First-principles data

Crystal, System, Method, Remark, Result
amorphous HfO2 with 6.7 OH per nm², "(ethylcyclopentadienyl)(pyrrolyl)ruthenium adsorbed, 1.19 nm² cell", r²SCAN+rVV10, one patch of a glass that a learned potential made, shortest distance from the molecule's N to the surface's Hf 2.43 Å; net Bader charge of the adsorbed molecule 0.04 e
"V_O filled by one H in amorphous Ga-Zn-O, Ga:Zn = 5:1", "charge: -1, H–Ga bond: 1.54 Å, nearest O to H: 2.40 Å", r²SCAN, a learned potential made the glass; this method's wavenumbers just missed their lab check, highest harmonic wavenumber of H 2022 cm-1; Bader charge of H -0.40 e
AlCl3 at the clean hexagonal La2O3(0001) surface, "intact molecule, surface coverage 0.83 nm^-2", r²SCAN+rVV10, -, shortest bond from adsorbate Cl to surface La 3.18 Å; shortest bond from adsorbate Al to surface O 1.74 Å; largest change in Al-Cl bond length on adsorption 0.084 Å
S substituting for Si at the coincidence interface of Si-terminated NiSi2(111) with Ti-terminated TiN(111), "one solute atom per 0.88 nm², matched at 7:12 surface cells, rotated by 10.9°, TiN strained by -2.8% and -2.8%", r²SCAN, "not checked against measurements; an idealized interface, with no sites tried inside the TiN", segregation energy from a substitutional site in bulk NiSi2 (negative if bound) (most stable site) -1.49 eV